m-phase Hf₀.₅Zr₀.₅O₂ (P21/c) containing lanthanum at 3.12% and phosphorus at 3.12% of all cations, zero external stress, random alloy modelled by one Hf₁₅Zr₁₅LaPO₆₄ SQS / r²SCAN+rVV10 / mean Z* of La 4.27 e / mean Z* of Hf 5.22 e / mean Z* of Zr 5.23 e / mean Z* of P 4.14 e / mean Z* of O -2.58 e
W2C (P-31m), Mn migration by the vacancy mechanism, on W's site, paired with a vacancy of W / RPBE on r²SCAN geometries / transition-state manganese magnetic moment 2.16 μ_B